Crystal  Space group  Theory  Single-crystal elastic constant C24 [GPa]  Single-crystal elastic constant C25 [GPa]  Single-crystal elastic constant C26 [GPa]  Single-crystal elastic constant C34 [GPa]  Single-crystal elastic constant C35 [GPa]  Single-crystal elastic constant C36 [GPa]
NiAsO2  No. 1  r2SCAN+U  2.0  10.0  5.0  -2.1  25.1  1.3